Computed values

Compound	Symmetry	System	Theory	Result
trigonal Sc<sub>3</sub>RuGa<sub>3</sub>Ge<sub>2</sub>	P31m	W on the Sc site (W<sub>Sc</sub>), 1 in 9	r2SCAN+SOC	DOS near E<sub>F</sub> (about ±0.4 eV) 0.302 states/eV per atom
Co2Ag3Al2	P-1	-	MGGAC	DOS near E<sub>F</sub> (about ±0.4 eV) 0.551 states/eV per atom
Ca5LaAg4Ga2	P4/mmm	middle pair	DFT (r2SCAN)	DOS near E<sub>F</sub> (about ±0.4 eV) 0.649 states/eV per atom
tetragonal U<sub>2</sub>Ir<sub>2</sub>Sn	P4/mbm	In on the Sn site (In<sub>Sn</sub>), 16.7% In	DFT-LDA	DOS near E<sub>F</sub> (about ±0.4 eV) 2.278 states/eV per atom; spin polarization near E<sub>F</sub> 36.34 %; total spin moment m<sub>s</sub> of the cell 9.261 μB; maximum atom-resolved spin moment 0.762 μB
orthorhombic PtPdAg<sub>14</sub>	Amm2	-	DFT (r2SCAN)	DOS near E<sub>F</sub> (about ±0.4 eV) 0.294 states/eV per atom
orthorhombic Sc<sub>5</sub>Co<sub>2</sub>Te	Fmmm	neutral antisite Te on the Co sublattice (Te<sub>Co</sub>), 32-atom cell	DFT (r2SCAN)	DOS near E<sub>F</sub> (about ±0.4 eV) 0.830 states/eV per atom
orthorhombic HfCoAs	Pnma	-	HISS	DOS near E<sub>F</sub> (about ±0.4 eV) 0.179 states/eV per atom
orthorhombic Mg<sub>2</sub>Rh	Cmcm	-	DFT (r2SCAN)	DOS near E<sub>F</sub> (about ±0.4 eV) 0.281 states/eV per atom
orthorhombic MgPt<sub>3</sub>	Cmmm	neutral antisite Mg on the Pt sublattice (Mg<sub>Pt</sub>) (next to 4 Mg and 8 Pt), 32-atom cell	hybrid DFT (HSE06)	DOS near E<sub>F</sub> (about ±0.4 eV) 0.455 states/eV per atom
orthorhombic RuIr<sub>3</sub>Si<sub>2</sub>	Pmc2<sub>1</sub>	Fe on the Ir site (Fe<sub>Ir</sub>) (next to 6 Ir, 2 Ru and 5 Si), 1 in 12	DFT (r2SCAN)	DOS near E<sub>F</sub> (about ±0.4 eV) 0.483 states/eV per atom; spin polarization near E<sub>F</sub> -0.82 %; total spin moment m<sub>s</sub> of the cell 2.929 μB; maximum atom-resolved spin moment 2.937 μB
hexagonal Hf<sub>3</sub>Zr<sub>3</sub>In	P6<sub>3</sub>/m	neutral antisite Hf on the In sublattice (Hf<sub>In</sub>), 28-atom cell	DFT (r2SCAN)	DOS near E<sub>F</sub> (about ±0.4 eV) 0.915 states/eV per atom
hexagonal Zr<sub>3</sub>Nb<sub>2</sub>Ge<sub>3</sub>	P6<sub>3</sub>/mcm	neutral vacancy on the Ge sublattice (V<sub>Ge</sub>), 32-atom cell	DFT (r2SCAN)	DOS near E<sub>F</sub> (about ±0.4 eV) 0.576 states/eV per atom
cubic HfRh<sub>2</sub>Zn	Fm-3m	neutral vacancy on the Zn sublattice (V<sub>Zn</sub>), 32-atom cell	DFT (r2SCAN)	DOS near E<sub>F</sub> (about ±0.4 eV) 0.227 states/eV per atom
LaPtAs	P63/mmc	neutral La vacancy (site 1 of 2), 36-atom cell	MS1	DOS near E<sub>F</sub> (about ±0.4 eV) 0.355 states/eV per atom
orthorhombic CaLaAgSi<sub>3</sub>	Fmmm	As on the Si site (As<sub>Si</sub>) (site 1 of 2), 1 in 12	DFT (PBEsol)	DOS near E<sub>F</sub> (about ±0.4 eV) 0.372 states/eV per atom
monoclinic La<sub>8</sub>Sb<sub>2</sub>Te<sub>4</sub>SeS	C2/m	-	SOGGA	DOS near E<sub>F</sub> (about ±0.4 eV) 0.552 states/eV per atom
tetragonal La<sub>5</sub>InTe<sub>4</sub>	I4/m	-	optB88-vdW	DOS near E<sub>F</sub> (about ±0.4 eV) 0.484 states/eV per atom
tetragonal TiPd<sub>9</sub>Al<sub>2</sub>	P4/mmm	-	DFT (PBEsol)	DOS near E<sub>F</sub> (about ±0.4 eV) 0.621 states/eV per atom
tetragonal Sc<sub>2</sub>ZrAlC	P4/mmm	-	DFT-LDA	DOS near E<sub>F</sub> (about ±0.4 eV) 0.407 states/eV per atom
hexagonal HfNb<sub>4</sub>C<sub>3</sub>	P6<sub>3</sub>/mmc	-	r2SCAN+D3(BJ)-ATM	DOS near E<sub>F</sub> (about ±0.4 eV) 0.531 states/eV per atom
monoclinic ScAl<sub>3</sub>Ir<sub>2</sub>CoNi	Cm	-	DFT (r2SCAN)	DOS near E<sub>F</sub> (about ±0.4 eV) 0.390 states/eV per atom; ΔH<sub>mix</sub> relative to Sc<sub>4</sub>Ir<sub>2</sub>CoNi (R-3m) and Al<sub>4</sub>Ir<sub>2</sub>CoNi (R-3m) 7.062 meV/atom
Mn4Ir2Co4CuAuAl4	I-42m	-	DFT (PBEsol)	DOS near E<sub>F</sub> (about ±0.4 eV) 0.512 states/eV per atom; spin polarization near E<sub>F</sub> 27.54 %; maximum atom-resolved spin moment 3.120 μB; ΔH<sub>mix</sub> relative to Mn<sub>2</sub>IrCo<sub>2</sub>CuAl<sub>2</sub> (P-4m2) and Mn<sub>2</sub>IrCo<sub>2</sub>AuAl<sub>2</sub> (P-4m2) -2.912 meV/atom
tetragonal TiNbPdZn	P4mm	neutral O interstitial defect (O<sub>i</sub>), 32-atom cell	DFT (r2SCAN)	DOS near E<sub>F</sub> (about ±0.4 eV) 0.671 states/eV per atom
monoclinic Sr<sub>3</sub>Cu<sub>9</sub>Al<sub>2</sub>	C2/m	Fe on the Cu site (Fe<sub>Cu</sub>) (4-fold site), 1 in 18	hybrid DFT (HSE06)	DOS near E<sub>F</sub> (about ±0.4 eV) 0.369 states/eV per atom; spin polarization near E<sub>F</sub> -0.97 %; maximum atom-resolved spin moment 3.104 μB
palladosilicide (Pd<sub>2</sub>Si)	-	Mn on the Si site (Mn<sub>Si</sub>) (site 1 of 2), 11.1% Mn	DFT (PBEsol)	DOS near E<sub>F</sub> (about ±0.4 eV) 0.312 states/eV per atom; spin polarization near E<sub>F</sub> 11.05 %; total spin moment m<sub>s</sub> of the cell 4.449 μB; maximum atom-resolved spin moment 3.884 μB
monoclinic Pd<sub>7</sub>In<sub>3</sub>	C2/m	-	MS1	DOS near E<sub>F</sub> (about ±0.4 eV) 0.372 states/eV per atom
tetragonal Ti<sub>4</sub>MoC<sub>4</sub>	I4/m	-	DFT (PBEsol)	DOS near E<sub>F</sub> (about ±0.4 eV) 0.445 states/eV per atom
Y4CNSe2	P2/m	S substituting for N, 1 in 4	HSEsol	DOS near E<sub>F</sub> (about ±0.4 eV) 0.232 states/eV per atom
trigonal Ru<sub>3</sub>RhPt	P3m1	-	TM	DOS near E<sub>F</sub> (about ±0.4 eV) 1.093 states/eV per atom
Sc2Rh5B2Si	P4/mbm	Bi substituting for Si, 1 in 4	DFT (PBEsol)	DOS near E<sub>F</sub> (about ±0.4 eV) 0.266 states/eV per atom
tetragonal MgTiPdIn	P4mm	Co on the Pd site (Co<sub>Pd</sub>), 25% Co	BEEF-vdW	DOS near E<sub>F</sub> (about ±0.4 eV) 0.745 states/eV per atom
tetragonal Ba<sub>3</sub>SrMg<sub>4</sub>	P4/mmm	neutral vacancy on the Ba sublattice (V<sub>Ba</sub>) (14-fold site), 32-atom cell	r2SCAN+rVV10+SOC	DOS near E<sub>F</sub> (about ±0.4 eV) 0.980 states/eV per atom